First-principles data

Crystal & Symmetry & System & Theory & Remark & Result \\
\hline
Sn2HfTiO6 & Amm2 & -1.2% uniaxial strain along [001] & DFT-PBEsol & - & atomic volume 13.2 Å^3/atom \\
tetragonal NdFeCoGe2 & I-4m2 & - & SevenNet-l3i5 (machine-learned potential) & - & atomic volume 16.8 Å^3/atom \\
monoclinic InSe & - & biaxially strained by +0.75% in the (010) plane & PBE+D3(BJ) & - & largest In–ligand distance in the first coordination shell 2.819 angstrom; strain along the (010) plane normal -0.477 % \\
InAl4Sb5 & Cm & - & DFT-PBEsol & doubtful & CBM effective mass 0.21 m0 \\